DFT results

Crystal	Space group	Case	Functional	Remark	Result
γ-magnesium orthosilicate	-	Zn dopant on a Si site, 1 in 8	r²SCAN+D4	-	net magnetic moment of the simulation cell (spin only) 2 μ_B; largest single-site spin moment (m_max) 0.297 μ_B
tetragonal lead tetroxide	-	Ge dopant on a Pb site (6-fold site), 1 in 12	r²SCAN	-	ΔE_sub -2.10 eV
La4Ag3Cu	P4/mmm	(110) surface, 7.8 Å film	HSE	-	mean density of states in a window of roughly ±0.2 eV centred on EF 0.808 states/eV per atom
Ga2NiCo2IrMn2	No. 115	Cu dopant on a Co site (site 1 of 2), 1 in 8	GGA-PBEsol	-	mean density of states in a window of roughly ±0.4 eV centred on EF 0.530 states/eV per atom; electron spin polarization in an energy window around EF 31.43 %; net magnetic moment of the simulation cell (spin only) 34.05 μ_B; largest single-site spin moment (m_max) 3.120 μ_B
PdPtZrMg	No. 216	neutral antisite Pd on the Pt sublattice, 32-atom cell, from the pure elements	r²SCAN+rVV10	-	formation energy 0.75 eV
Sn6CGe5	No. 1	-	AM05	-	mean density of states in a window of roughly ±0.4 eV centred on EF 0.195 states/eV per atom
Zn3Al3AsP2S3	Cm	-	GGA-PBEsol	-	direction-averaged hole mass mh (harmonic mean) 0.331 m0; arithmetic mean of the Voigt and Reuss shear moduli 39.22 GPa; Young's modulus (Voigt–Reuss–Hill average) 100.9 GPa; maximum zone-centre phonon frequency ω_max of the modelled cell 454.5 cm⁻¹; alloy formation enthalpy from the R3m parent compounds ZnAlAsS and ZnAlPS 0.184 meV per atom; Hill-averaged Poisson ratio 0.286
Nb3CN2	No. 155	Sb dopant on a Nb site (site 1 of 2), 1 in 24	GGA-PBEsol	-	mean density of states in a window of roughly ±0.4 eV centred on EF 0.364 states/eV per atom
Co2Rh3Ru (11-20)	No. 156	6.6 Å film	r²SCAN	-	surface energy per unit area 2.54 J/m²
AgZrSc4 (110)	No. 123	9.0 Å film	GGA-PBEsol	-	surface energy per unit area 1.25 J/m²
Sn2Ag5Au5	No. 12	In dopant on a Sn site, 1 in 6	r²SCAN+rVV10	-	mean density of states in a window of roughly ±0.4 eV centred on EF 0.274 states/eV per atom
Cu3Ni6Ru5Co	No. 157	-	r²SCAN	doubtful: it includes the strain energy of another functional's geometry	alloy formation enthalpy from the P-3m1 parent compounds Co2Ni2Cu and Ru2Ni2Cu 20.40 meV per atom
Co3IrRu	-	(010) slab, about 7 Å thick (on the ordered crystal's own axes), with Mn for the outermost Co	r²SCAN	-	mean density of states in a window of roughly ±0.2 eV centred on EF 0.939 states/eV per atom; electron spin polarization in an energy window around EF -9.70 %; largest single-site spin moment (m_max) 4.132 μ_B
L12 FeNi3	-	Ge dopant on a Fe site, 1 in 8	LDA	-	mean density of states in a window of roughly ±0.4 eV centred on EF 0.974 states/eV per atom; electron spin polarization in an energy window around EF -51.99 %; net magnetic moment of the simulation cell (spin only) 32.47 μ_B; largest single-site spin moment (m_max) 2.763 μ_B
Cu4Ca2GeAs3	No. 21	P dopant on an As site (4-fold site), 1 in 9	GGA-PBEsol	-	mean density of states in a window of roughly ±0.4 eV centred on EF 0.278 states/eV per atom
Cu2TiGe	No. 123	neutral B interstitial defect, 32-atom cell, from the pure elements	r²SCAN	-	formation energy 0.51 eV
Al3Zn4CuLa2	No. 115	neutral antisite Cu on the Al sublattice (5-fold site), 30-atom cell	LDA	-	mean density of states in a window of roughly ±0.4 eV centred on EF 0.527 states/eV per atom
Ga2NiBa	No. 63	-	r²SCAN	-	unit cell dimension a 4.090 Å; b lattice parameter 12.08 Å; lattice parameter c 7.105 Å; volumetric mass density 6.350 g/cm³; mean nearest-neighbour distance 2.642 Å; shortest nearest-neighbor distance 2.454 Å
β-NaFeO2-type magnesium silicon nitride	-	Sb dopant on a Mg site, 12.5% Sb	r²SCAN	-	net magnetic moment of the simulation cell (spin only) 1 μ_B; largest single-site spin moment (m_max) 0.210 μ_B
K2RbI3	No. 164	neutral Rb vacancy, 24-atom cell, from the pure elements	LDA	-	formation energy 4.50 eV
AlCuCa (100)	No. 62	7.0 Å film	r²SCAN	-	WF 3.72 eV
Ni3CdO4	No. 223	-	GGA-PBEsol	-	mean density of states in a window of roughly ±0.4 eV centred on EF 0.410 states/eV per atom
LaCaBa (100)	No. 129	9.8 Å film	r²SCAN	-	mean nearest-neighbour distance 3.764 Å; slab thickness d between the centres of the outermost atoms 8.320 Å; shortest nearest-neighbor distance 3.390 Å
GaB2As2Sb (100)	No. 44	7.1 Å film	mBEEF	-	ionization energy 5.01 eV